Computed values

* V_C close to the interface between nitrided SiO2 and the polar faces of 4H-SiC, 3.2 Å into the 4H-SiC from interface 2, the C face, (000-1), of 4H-SiC against nitrided SiO2, at a site bonded to 4 Si: TASK (remark: one site in one model; shallow levels aren't counted; includes a wider rearrangement of the stack; the carrier is trapped on other atoms nearby; involves a charge that breaks a bond of the interface's own) q(EF = E_VBM), 4H-SiC 2 e, stable charge state at the CBM of 4H-SiC -2 e